{"formula": "K3Np2PuS6", "sg": "C2/m", "xc": "r2SCAN+rVV10", "nearest neighbours (Np–S) [Å]": 2.82, "nearest neighbours (Pu–S) [Å]": 2.82, "nearest neighbours (K–S) [Å]": 3.19}
{"formula": "Ta5NbRu6", "sg": "Immm", "xc": "DFT (r2SCAN)", "nearest neighbours (Ta–Ru) [Å]": 2.62, "nearest neighbours (Ta–Nb) [Å]": 2.83}
{"formula": "LaAu2", "sg": "I41/amd", "xc": "DFT (r2SCAN)", "nearest neighbours (Au–Au) [Å]": 2.71, "nearest neighbours (La–Au) [Å]": 3.20}
{"formula": "ZrNiZn11", "sg": "C2/m", "xc": "DFT (r2SCAN)", "nearest neighbours (Ni–Zn) [Å]": 2.47, "nearest neighbours (Zn–Zn) [Å]": 2.49, "nearest neighbours (Zr–Zn) [Å]": 3.00}
{"formula": "La2Ni2Pd", "sg": "P4/mbm", "xc": "DFT (r2SCAN)", "nearest neighbours (Ni–Ni) [Å]": 2.39, "nearest neighbours (La–Ni) [Å]": 2.82, "nearest neighbours (Ni–Pd) [Å]": 2.93}
{"formula": "BaMgPd2In4", "sg": "Amm2", "xc": "DFT (r2SCAN)", "nearest neighbours (Pd–In) [Å]": 2.74, "nearest neighbours (Mg–Pd) [Å]": 2.76, "nearest neighbours (Ba–Pd) [Å]": 2.90}
{"formula": "Ca3PdAg", "sg": "P21/c", "xc": "DFT (r2SCAN)", "nearest neighbours (Pd–Pd) [Å]": 2.87, "nearest neighbours (Ca–Pd) [Å]": 2.89, "nearest neighbours (Ag–Ag) [Å]": 2.98}
{"formula": "Gd2PtAl6Si4", "sg": "R-3m", "xc": "DFT (r2SCAN)", "nearest neighbours (Al–Si) [Å]": 2.49, "nearest neighbours (Pt–Al) [Å]": 2.52, "nearest neighbours (Gd–Si) [Å]": 2.95}
{"formula": "BaNdCo2O5", "sg": "P4/mmm", "xc": "r2SCAN+U", "nearest neighbours (Co–O) [Å]": 1.96, "nearest neighbours (Nd–O) [Å]": 2.47, "nearest neighbours (Ba–O) [Å]": 2.78}
{"formula": "RbZnAuSe2", "sg": "Cmme", "xc": "r2SCAN+rVV10", "nearest neighbours (Au–Se) [Å]": 2.44, "nearest neighbours (Zn–Se) [Å]": 2.49, "nearest neighbours (Rb–Se) [Å]": 3.60}
{"formula": "CaZrSb", "sg": "I4/mmm", "xc": "r2SCAN+rVV10", "nearest neighbours (Zr–Sb) [Å]": 3.07, "nearest neighbours (Ca–Sb) [Å]": 3.18}
{"formula": "K3Ce3PaS8", "sg": "R-3m", "xc": "r2SCAN+rVV10", "nearest neighbours (Pa–S) [Å]": 2.75, "nearest neighbours (Ce–S) [Å]": 2.86, "nearest neighbours (K–S) [Å]": 3.22}